First-principles data

At the r²SCAN+rVV10 on rescaled r²SCAN geometries level, Cl at a vacancy trap on the W sublattice of tetragonal tungsten silicide [I4/mmm, no. 139] (nearest neighbors of Cl: 5 Si) (remark: not checked against measurements) shows an interstitial Cl–vacancy binding energy without zero-point correction (positive = attractive) of 6.18 eV and a vacancy trap binding energy for the chlorine interstitial (attraction positive, r2SCAN ZPVE included) of 6.20 eV.